Calculations on Sn_3 on NH-terminated TiN(111), NH filling every site of the next N layer (most favorable adsorption geometry found, cluster unreacted with the surface) with RPBE (remark: the same calculation in r2SCAN+rVV10 missed its lab check; includes a change of depth between the clusters; an idealized termination) yield a single-atom removal energy, referenced to an isolated adatom on the surface of 0.81 eV.

With rev-vdW-DF2, we obtain for Ta_4 supported on CH3-passivated Si(111), every top-layer Si atom capped by a single CH3 (most favorable adsorption geometry found, cluster unreacted with the surface) (remark: the same calculation in r2SCAN+rVV10 missed its lab check; may include a change of the surface itself; includes a change of depth between the clusters; rests on an intact structure that is metastable against reacting with the surface) a single-atom removal energy, referenced to an isolated adatom on the surface of 6.40 eV.